Simulation summary

Crystal; Space group; System; measured; Method; Remark; Result
Ba₂SrSb₂(21-2) surface; P2₁/c; -; -; r²SCAN+rVV10; -; surface energy γ 0.6 J m-2
NaHgF₃; Pnma; -; -; the Bethe-Salpeter equation for an X-ray absorption spectrum (on r²SCAN's bands); at one of F's 2 sites; BSE absorption cross-section at the first F K-edge peak 1.17 Mb
Cu₁₁Mn₁₃O₃₂; C2/m; -; -; r²SCAN+U; -; "largest atomic magnetic moment 3.42 μ_B; saturation magnetic polarisation Js 0.77 T; abs(P(EF)) 100 %; energy of the lowest non-ferromagnetic order relative to the ferromagnetic state -20 meV per magnetic atom"
CaZr(BO₃)₂; R-3; -; -; r²SCAN; -; volume per atom 11 Å3/atom
SiC₄N₄H₁₀; P2₁; -; -; r²SCAN, of the electrons alone, at long wavelengths; -; "refractive index anisotropy (Δn) 0.107; RI 1.493"
NaInS2; R-3m; -; -; r²SCAN+rVV10; -; magnetization M 0.0 Bohr magnetons per atom
RhPd3Sb8; P2/m; (110) surface; -; r²SCAN+rVV10; -; vacuum work function 4.8 eV
Si₂Te₃; P-31m; -; -; the Boltzmann equation for a metal (r²SCAN, scaled by Ziman's formula, with PBEsol's spin-orbit correction); -; phonon contribution to the resistivity at 77 K from Ziman's formula with the r2SCAN functional and any spin-orbit coupling (SOC) correction 30.88 uOhm cm
HgCd₂Te₃; Cmc2₁; -; -; r²SCAN; -; compression modulus 40 GPa
TlCuTiSe₃; P2₁/m; -; -; HSE06; -; magnetization M 0.0 Bohr magnetons per atom
Cu₁₁Ta₆O₂₆; P-1; -; -; r²SCAN+U; -; theoretical energy band gap 2.0 eV
AgZn2AlS4; I-42m; -; -; HSE06; -; "κ_lat (a axis, 300 K, HSE06 BTE) 5.61 W/(m K); phononic thermal conductivity κph parallel to the crystallographic b axis at room temperature from the BTE at the HSE06 level 5.61 W/(m K); c-axis lattice thermal conductivity at room temperature from the Boltzmann transport equation with HSE06 4.12 W/(m K); phonon mean free path at 50% cumulative lattice thermal conductivity at room temperature (BTE, HSE06) 156.9 nm; mean lattice contribution to the thermal conductivity at room temperature with all elements monoisotopic (Boltzmann equation, HSE06) 5.21 W/(m K); four-phonon scattering fraction for heat-carrying phonons at room temperature (BTE, HSE06) 21.5 %"
ordered Mg₀.₅Hg₀.₅SiP₂; I-4; -; -; r²SCAN's bands fitted to HSE06's (with spin-orbit coupling); -; band-gap energy of the bands employed, from HSE06 with spin-orbit coupling (SOC) 2.19 eV
Sr₁₁Ga₄Sn₃; Fm-3m; -; -; PBEsol; -; enthalpy of formation -0.5 eV per atom
dolomite-type BaTi(BO₃)₂; -; -; -; r²SCANh; -; theoretical energy band gap 3.9 eV
beta-BiTaO₄; -; -; -; r²SCAN; -; compression modulus 102 GPa
monoclinic SrBiO₃; -; -; -; Boltzmann equation in the hybrid HSE06; -; "κC/(κP + κC) at room temperature (phonon BTE, HSE06) 33.85 %; lattice thermal conductivity anisotropy ratio κ_max/κ_min at room temperature (BTE, HSE06) 1.06; κL along the lowest-κ direction at room temperature (HSE06, BTE) 1.73 W/(m K); average phonon linewidth-to-frequency ratio at room temperature from the Boltzmann transport equation with HSE06 6.08 %; average κL at room temperature (HSE06, BTE) 1.78 W/(m K); HSE06 mean lattice thermal conductivity κ_lat at room temperature including boundary scattering in 20 nm grains 1.32 W/(m K)"
In₄SnS₄(210) surface; Pa-3; -; -; r²SCAN; -; surface energy γ 0.6 J m-2
Hg5Te4Se; I-4; -; -; r²SCAN+rVV10; -; enthalpy of formation -0.2 eV per atom
CaLaGa₂; Amm2; -; -; r²SCAN+rVV10; -; magnetization M 0.0 Bohr magnetons per atom
HgIn₄P₄S; I-4; temperature: 900, bands: hse06, carriers: holes, doping: 19; -; phonons at Γ and the response to a field (r²SCAN); -; "static dielectric constant εs (AMSET input) 14.7; effective phonon energy for polar optical scattering 31 meV"
Ba₂Cd₃Bi₄; Cmce; -; -; r²SCAN+rVV10, with independent particles; -; "k_film(193 nm) 1.86; thin-film refractive index (n) at λ = 193 nm 0.85"
CaO₂; I4/mmm; -; density = 3.23 g/cm³; r²SCAN+rVV10; -; "theoretical density 3.39 g/cm3; energy relative to the most stable decomposition products 76 meV atom⁻¹; cohesive energy Ec 4.79 eV per atom"
orthorhombic WTe₂; -; -; -; r²SCAN; -; "square root of the Fermi-surface average of v_F² 2.40 10⁵ m/s; intraband plasma frequency for a-axis polarisation 1.12 eV; plasma energy along the b direction 0.92 eV; unscreened plasma frequency along c 0.63 eV; average in-plane plasma frequency (r2SCAN) 1.02 eV"
Ba₄Ga₂O₇(011) surface; P2₁/c; -; -; r²SCAN; -; surface energy γ 0.8 J m-2
YCrB₄; Pbam; -; -; r²SCAN; -; enthalpy of formation -0.7 eV per atom
Mg2CdZnS4; I-42m; -; -; HSE06; -; theoretical smallest direct band-gap energy Eg,dir 3.47 eV
BaAg2Au3; Cmcm; -; -; r²SCAN; -; magnetization M 0.0 Bohr magnetons per atom
AlSiSe; R-3m; -; -; r²SCAN+D4; -; volume per atom 23 Å3/atom
LaAgIn₂; I4/mmm; -; -; r²SCAN; -; enthalpy of formation -0.5 eV per atom
kesterite-type Cu₂ZnGeS₄; -; -; -; Boltzmann equation in r²SCAN; -; "off-diagonal share of the lattice thermal conductivity at room temperature from r2SCAN Boltzmann transport 2.00 %; max/min LTC anisotropy at room temperature (DFT-r2SCAN + BTE) 1.02; lowest directional κL at room temperature (r2SCAN, phonon BTE) 8.15 W/(m K); mean ratio of phonon line width to phonon frequency at room temperature (DFT-BTE, r2SCAN) 2.90 %; orientationally averaged κ_lat at room temperature from r2SCAN 8.24 W/(m K)"
V5Ge3; I4/mcm; (321) surface; -; r²SCAN; -; vacuum work function 4.2 eV